{"formula": "CsIO3 (caesium iodate)", "sg": "R3m", "xc": "r2SCAN, corrected for spin-orbit coupling", "formation energy [eV atom⁻¹]": -1.0, "experiment": "CsIO3 (phase not stated): formation enthalpy = -525.9 kJ/mol, or -1.09 eV/atom (298 K)"}
{"formula": "α-Ta5Si3", "sg": "I4/mcm", "xc": "MS2", "formation energy [eV atom⁻¹]": -0.5, "experiment": "formation enthalpy = -76 kcal/mol (298 K)"}
{"formula": "Ru2VGe", "sg": "Fm-3m", "xc": "SCAN", "formation energy [eV atom⁻¹]": -0.5}
{"formula": "Ba4Ru3O10", "sg": "Cmce", "xc": "optB88-vdW", "formation energy [eV atom⁻¹]": -2.2}
{"formula": "CdI2-type cobaltous iodide", "xc": "BEEF-vdW, with its ensemble's spread", "formation energy [eV atom⁻¹]": 0.0, "experiment": "formation enthalpy = -85.8 kJ/mol, or -0.296 eV/atom (hexagonal, 298 K)"}
{"formula": "titanite (calcium titanosilicate)", "sg": "C2/c", "xc": "r2SCAN+rVV10", "formation energy [eV atom⁻¹]": -3.4, "experiment": "CaTiSiO5 (sphene): formation enthalpy = -2596.6 kJ/mol (298.15 K)"}
{"formula": "Al2SiO4(OH)2", "sg": "Pnma", "xc": "r2SCAN+D4", "formation energy [eV atom⁻¹]": -2.7}
{"formula": "D03 Fe3Ga", "sg": "Fm-3m", "xc": "vdW-DF3-opt2", "formation energy [eV atom⁻¹]": -0.1}